DFT results

With vdW-DF, we obtain for a (010)-oriented Hf3Ni2Zn9 surface (space group Immm, orthorhombic) (9.1 Å thick film) a work function Φ of 3.62 eV.
With HSE06 hybrid DFT, we obtain for the (010) surface of In2Al2AsSb3 (space group P1) (6.6 Å film) an E_vac − E_VBM of 5.17 eV.
Calculations on Mg2Pt5As2 (space group P4/mmm, tetragonal) with r2SCAN meta-GGA yield a ΔHf of -0.51 eV atom⁻¹.
Calculations on a platinum-on-cobalt substitution in ZrCo4Au (space group F-43m, cubic) (substitution level 1/16) with r2SCAN+rVV10 yield an electronic DOS in a window of about ±0.4 eV centered on the Fermi energy of 0.854 states/eV per atom, a spin polarization P close to the Fermi level of -49.99 %, a cell spin magnetic moment of 22.7 μB and a maximum local spin moment of 1.795 μB.
With HSE06 hybrid DFT, we obtain for a (100)-oriented BaPd2Sb2 surface (space group P4/nmm, tetragonal) (4.7 Å thick film) (remark: doubtful: it includes the strain energy of another functional's geometry) a surface energy of 0.59 J m⁻².
With DFT-LDA, we obtain for 2H-tantalum(IV) selenide (remark: doubtful: a reported test of magnetic order or of stability may not show what is said of it) an electronic DOS in a window of about ±0.4 eV centered on the Fermi energy of 0.660 states/eV per atom.
Calculations on a (100)-oriented Ti2CuH2 surface (space group I4/mmm, tetragonal) (7.8 Å thick film) with HSEsol yield an electronic DOS in a window of about ±0.2 eV centered on the Fermi energy of 0.363 states/eV per atom.
Calculations on a (001)-oriented ZnSb2 surface (space group P2_1/c, monoclinic) (4.3 Å thick film) with BEEF-vdW yield an electron affinity (EA) of 4.57 eV.
Calculations on a chromium-on-gold substitution in A15 Ta3Au (substitution level 1/8) with r2SCAN meta-GGA yield a ΔE_sub of -0.22 eV.
With r2SCAN meta-GGA, we obtain for AgGa2Al5 (space group C2/m) a length of lattice vector a of 7.949 Å, a lattice parameter b of 8.160 Å and a c-axis length of 5.636 Å.
Calculations on Zr5Ti5Ge6 (space group Amm2, orthorhombic) with vdW-DF2 yield an electronic DOS in a window of about ±0.4 eV centered on the Fermi energy of 0.669 states/eV per atom.
Calculations on the neutral oxygen vacancy in PbPoMnO6 (space group P312, trigonal) (27-atom cell, μi = μi(pure element)) with TM (remark: doubtful: it includes the strain energy of another functional's geometry) yield a defect formation energy of 1.09 eV.
Calculations on Ag substituting for Zn in ZnCdTe2 (space group R3m) (1 in 7) with SevenNet-l3i5 (machine-learned potential) yield a ΔE_sub of 0.72 eV.
With DFT-LDA, we obtain for a neutral yttrium-on-indium antisite (site 1 of 3) in Y2Sc3In3N8 (space group P-4m2, tetragonal) (32-atom cell, μi = μi(pure element)) (remark: doubtful: it includes the strain energy of another functional's geometry) a defect formation energy of -4.59 eV.
With r2SCAN+SOC, we obtain for the neutral indium self-interstitial in La6In2C (space group Fm-3m, cubic) (cell size N_atoms = 36) an electronic DOS in a window of about ±0.4 eV centered on the Fermi energy of 0.894 states/eV per atom.
Calculations on a (100)-oriented MoFePtNi surface (space group I-4m2, tetragonal) (7.2 Å thick film) with AM05 yield a work function Φ of 4.36 eV.
With MS-B86bl, we obtain for Au5Ag (space group P4/mmm, tetragonal) an electronic DOS in a window of about ±0.4 eV centered on the Fermi energy of 0.300 states/eV per atom.
Calculations on a sulfur-on-bromine substitution in BaH2O7Br2 (space group C2/c, monoclinic) (substitution level 1/4) with HISS yield a theoretical largest spacing between adjacent energy levels near the Fermi level of 3.921 eV, a theoretical electronic gap between occupied and empty levels of 3.921 eV, a cell spin magnetic moment of 1 μB and a maximum local spin moment of 0.140 μB.
With r2SCANh, we obtain for the neutral hydrogen vacancy in CaZnPH (space group P6_3mc, hexagonal) (cell size N_atoms = 32) (remark: doubtful) a theoretical largest spacing between adjacent energy levels near the Fermi level of 0.661 eV.
With TM, we obtain for a (100) film of TiNiSi2 (about 11 Å thick (on the ordered crystal's own axes)) an electronic DOS in a window of about ±0.2 eV centered on the Fermi energy of 0.754 states/eV per atom.
With r2SCAN+rVV10, we obtain for the neutral silicon vacancy in Ti5Si3O (space group P6_3/mcm, hexagonal) (cell size N_atoms = 36) an electronic DOS in a window of about ±0.4 eV centered on the Fermi energy of 0.570 states/eV per atom.
Calculations on Cd3Hg2Zn3S8 (space group P3m1, trigonal) with HSE06 hybrid DFT yield a theoretical largest spacing between adjacent energy levels near the Fermi level of 1.652 eV and a theoretical electronic gap between occupied and empty levels of 1.652 eV.
Calculations on a (100)-oriented ZnIn2GeN4 surface (space group I-42m, tetragonal) (4.8 Å thick film) with DFT (PBEsol) yield a surface energy of 2.43 J m⁻².
Calculations on Ta3AsP2 (space group P-6m2, hexagonal) with r2SCAN meta-GGA yield a ΔHf of -0.89 eV atom⁻¹.